Compound & Theory & Energy of Ni²⁺'s ³T2 band [eV] & Energy of Ni²⁺'s ³T1(F) band [eV] & Energy of Ni²⁺'s ³T1(P) band [eV] \\
\hline
tri-α-PbO2-type zinc tantalate & NEVPT2 & 0.90 & 1.58 & 3.22 \\